interstitial H in a-InGaZnO₄ cooled at a rate of 270 K ps⁻¹, mean over sites by r2SCAN meta-GGA (remark: a learned potential made the glass; not checked against measurements; the RPA puts such levels lower in energy; some of its traps are shallow in r2SCAN, and may ionise in a larger cell) => (+/-) level's depth below the conduction band minimum -0.73 eV, trap depth below EC of the (+1/-1) level, after any downhill migration hop in each charge state -0.72 eV